Computed values

[PET-OMAD-S (machine-learned potential)] hexagonal Ca3PtAl3Sn2 (space group No. 189): lowest ω_opt(Γ) (< 0 if imaginary) = 80.87 cm^-1
[rev-vdW-DF2] tetragonal KGaSnS4 (space group No. 82), (001)-plane biaxial strain: +1.5%, cell clamped out of plane: computed band gap = 2.2 eV; vs experiment: unstrained KGaSnS4 (cubic, Pa-3): band gap = 2.1 eV
[HSE06] monoclinic SrTaO2 (space group No. 12): formation energy from the elements = -1.7 eV atom⁻¹
[LAK] rhombohedral La2NCl (space group No. 166), at the lattice parameters of La2CCl: DOS near EF (about ±0.2 eV) = 0.279 states/eV per atom, Fermi-surface average of vF = 3.502 10⁵ m/s
[PBEsol] orthorhombic HfZr2MoN4 (space group No. 47): volume = 11 Å^3/atom
[PBEsol] RbZnSbI6 (space group P312) (remark: without LO-TO splitting): highest-frequency Γ mode without LO–TO splitting = 159 cm^-1
[HSE06] cubic In3Li (space group No. 221) (remark: doubtful: differences from other cells or methods may come from unequal k-meshes, smearings or other settings): DOS near EF (about ±0.2 eV) = 0.407 states/eV per atom, Fermi-surface average of vF = 11.29 10⁵ m/s
[PBEsol] tetragonal BaCrNiAs2 (space group No. 119), (100)-plane biaxial strain: +1.2%: volume = 20 Å^3/atom